Calculated properties

compound; case; theory; remark; segregation energy from a substitutional site in bulk Rh (negative if bound) [eV]
Mg segregated at the Σ3 (111)[1-10] symmetric tilt grain boundary in fcc Rh; substitutional solute on the Rh sublattice at the boundary plane, 0.75 nm²/solute; r2SCAN; this method missed its lab check; -0.10